First-principles data

CaEr<sub>6</sub>Ir<sub>2</sub>Po<sub>2</sub> (Imm2) (compare: mixture) was studied in LDA (remark: 4f moments left out), where its highest LDA on-site magnetic moment equals 0.00 μ_B.